DFT results

compound & space group & case & theory & remark & result \\
\hline
Al4SeS3Cl4 & P3m1 & - & r2SCAN+D3(BJ) & - & G_VRH 15.39 GPa; VRH Young's modulus 38.94 GPa; C11 91.42 GPa; C12 27.17 GPa; C13 6.13 GPa; C33 30.31 GPa \\
magnesium orthosilicate & Fddd & (001)-oriented surface, 13.5 Å thick & MACE-MPA-0 (machine-learned potential) & - & surface energy per unit area 1.11 J/m² \\
Ti2RuRh intermetallic & Fm-3m & (110)-oriented surface, 10.8 Å thick & WC & doubtful: it includes the strain energy of another functional's geometry & surface energy per unit area 2.18 J/m² \\
purple plague (AuAl2) & Fm-3m & vanadium atom occupying an Au lattice site, on 1 of 8 sublattice sites & PBEsol & - & mean density of states in a window of roughly ±0.4 eV centred on EF 0.398 states/eV per atom \\
CrWCN & P3m1 & - & PBEsol & - & C13 180.4 GPa; C33 912.9 GPa; C44 212.3 GPa; Voigt-Reuss-Hill Poisson ratio ν_VRH 0.229; polycrystalline longitudinal sound velocity 7.764 km s⁻¹; isotropic aggregate VS 4.605 km s⁻¹ \\
TiCoNi4Al4 intermetallic & Cm & - & SevenNet-l3i5 (machine-learned potential) & - & G_VRH 40.69 GPa; VRH Young's modulus 112.6 GPa; Voigt-Reuss-Hill Poisson ratio ν_VRH 0.384; polycrystalline longitudinal sound velocity 5.926 km s⁻¹; isotropic aggregate VS 2.575 km s⁻¹; θD^el 376.5 K \\
ZrNiBi & F-43m & (110) surface, 11.0 Å film & r²SCAN & - & work function 4.08 eV \\
CsReCl6 (cesium rhenium chloride) & R-3 & (11-20)-oriented surface, 14.0 Å thick & r²SCAN & - & mean density of states in a window of roughly ±0.2 eV centred on EF 0.471 states/eV per atom; spin polarization P close to the Fermi level 100 %; maximum spin magnetic moment on a single atom 1.420 μB \\
SrInP (strontium indium phosphide) & P4/nmm & (100)-oriented surface, 8.6 Å thick & HSE06 & doubtful: it includes the strain energy of another functional's geometry & surface energy per unit area 0.74 J/m² \\
VGe2O6 & C2/c & (001)-oriented surface, 10.4 Å thick & HSE06 & doubtful: the run may have ended in a false, metastable or unconverged electronic or spin state & mean density of states in a window of roughly ±0.2 eV centred on EF 0.122 states/eV per atom; spin polarization P close to the Fermi level 100 % \\
Pt3Cu intermetallic & R-3m & (11-20)-oriented surface, 8.2 Å thick & PBEsol & - & surface energy per unit area 2.37 J/m² \\
ordered NbW0.5Mo0.5 & F-43m & (110)-oriented surface, 4.5 Å thick & SevenNet-0 (machine-learned potential) & - & surface energy per unit area 2.66 J/m² \\